[r²SCAN] monoclinic Zn4VGaO7 (zinc vanadium gallium oxide) in C2/c, No. 15: magnetization M = 0.15 μB/atom